Simulation summary

Formula	Space group	System	Functional	Remark	Total magnetic moment per atom [μB/atom]
FeIr4In3	P4/mmm	-1.2% biaxial strain in the (001) plane	GAM	doubtful: it relaxed to a cell whose proportions differ from the given one's by over 8%	0.59
rhombohedral VZnO$_3$	No. 148	-	HSE	-	0.20
orthorhombic PtCoFe	No. 62	lattice parameters set to FeCoNi values	r²SCAN	-	1.60
cubic FeMnCs$_2$C$_6$N$_6$	No. 225	-	HSE	-	0.31
V2Sn3Se10	P-3m1	at 4 GPa	r²SCAN+D3(BJ)	-	0.15
tetragonal MnCs$_2$F$_2$Br$_4$	No. 139	-	GGA-PBEsol	-	0.33
Pt5Co2Sn	I4/mmm	-	WC	-	0.59
CaCrF6	Fm-3m	on the lattice of CaTiF6	SCAN	-	0.25